When Au2GaTl3 (space group Fmm2, #42) is calculated with PBE, the mean distance from Ga to its 15 nearest neighbours is 3.504 Å.